At the r²SCANh level, Ge3Te2Se [P3m1] shows a formation enthalpy of -0.05 eV atom⁻¹.
At the DFT-HSE06 level, Li1 S4 Se3 Si1 Sm3 [P6_3, hexagonal] shows a formation enthalpy of -1.81 eV atom⁻¹.
At the DFT-r2SCAN level, lutetium scandate (LuScO3) [R-3, rhombohedral] shows a formation enthalpy of -3.81 eV atom⁻¹.
According to DFT-r2SCAN, In6 Sn5 [I4/mmm, tetragonal] has a formation enthalpy of 0.10 eV atom⁻¹.
At the DFT-r2SCAN level, O8 Sr1 Ta2 Th1 [C2, monoclinic] shows a formation enthalpy of -3.47 eV atom⁻¹.
At the r²SCAN+rVV10 level, Bi1 In2 K2 Sb1 [P4/nmm, tetragonal] shows a formation enthalpy of -0.39 eV atom⁻¹.
According to DFT-r2SCAN, TaWGe [P-62m] has a formation enthalpy of -0.16 eV atom⁻¹.
According to r²SCAN+U, Al1 Ba1 La1 O6 Ti1 [F-43m, cubic] has a formation enthalpy of -3.51 eV atom⁻¹.
At the rev-vdW-DF2 level, Y3C12Se2 [P-3m1] shows a formation enthalpy of -0.46 eV atom⁻¹.
At the DFT-r2SCAN level, Co3Mn10N13 [C2/m] shows a formation enthalpy of -0.40 eV atom⁻¹.
At the DFT-r2SCAN level, Al15Si3P11 [Pmm2] shows a formation enthalpy of -0.49 eV atom⁻¹.
According to DFT-r2SCAN, CaZr4P5 [R-3m] has a formation enthalpy of -1.51 eV atom⁻¹.
At the r²SCAN+U level, F6 Mn1 Zn2 [I4/m, tetragonal] shows a formation enthalpy of -2.68 eV atom⁻¹.
At the DFT-r2SCAN level, Ga1 Te6 Y3 [Cmc2_1, orthorhombic] shows a formation enthalpy of -1.32 eV atom⁻¹.
At the DFT-r2SCAN level, As4 Ba2 Cd2 Ce1 [R-3m, rhombohedral] shows a formation enthalpy of -1.11 eV atom⁻¹.
At the DFT-HSE06 level, Li2 Mg1 Sb1 Sc1 Sn1 [P3m1, trigonal] shows a formation enthalpy of -0.61 eV atom⁻¹.
According to DFT-r2SCAN, OsSi7 [R-3] has a formation enthalpy of 0.02 eV atom⁻¹.
At the DFT-r2SCAN level, Mo1 Ti2 Zn1 [Fm-3m, cubic] shows a formation enthalpy of -0.18 eV atom⁻¹.
According to DFT-r2SCAN, Mg1 Nb2 O8 Ti1 [P2, monoclinic] (no spin) has a formation enthalpy of -3.07 eV atom⁻¹.
According to DFT-r2SCAN, Cu1 Hg3 Pd5 [I4mm, tetragonal] has a formation enthalpy of -0.19 eV atom⁻¹.
At the r²SCAN+rVV10 level, Cs2 Mg1 Pb1 Te4 [I-42m, tetragonal] shows a formation enthalpy of -0.87 eV atom⁻¹.
According to DFT-r2SCAN, B10 N2 Ti7 [P-6m2, hexagonal] has a formation enthalpy of -1.26 eV atom⁻¹.
At the r²SCAN+rVV10 level, As1 Hg1 Li1 S4 [I-4, tetragonal] shows a formation enthalpy of -0.42 eV atom⁻¹.
According to r²SCAN+rVV10, KAcS2 [P63/mmc] has a formation enthalpy of -2.18 eV atom⁻¹.